| Crystal | Symmetry | Method | Remark | Energy of mixing ΔE_mix (reference states: SnSe and CaSe, both in space group Fm-3m) [meV/atom] |
|---|---|---|---|---|
| CaSnSe2 | P4/mmm | LDA | doubtful: the cell and its end members may not have kept one structure | 22.98 |
| Ca1 Se4 Sn3 | Pm-3m | SCAN+rVV10 | doubtful | -1.848 |